First-principles data

| Crystal | Symmetry | Case | Functional | net spin magnetization summed over all Ca sites [electrons] | net spin magnetization summed over all Ga sites [electrons] | net spin magnetization summed over all N sites [electrons] | net spin magnetization summed over all O sites [electrons] |
|---|---|---|---|---|---|---|---|
| β-Ga2O3 | C2/m | Ca on Ga's site next to N on O's site, charge +3, spin 1/2, on the O site with 3 Ga at a mean 1.91 Å and the Ga site with 6 O at a mean 2.00 Å, about C1 symmetry | HSE06 hybrid DFT | 0.00 | 0.03 | 0.64 | 0.32 |